DFT results

Compound; Symmetry; Method; Formation energy from the elements [eV per atom]
BeCrO3H; P-3m1; r2SCAN+rVV10; -2.3
weberite-type F7InNa2Ni; #62; r2SCAN+U; -2.8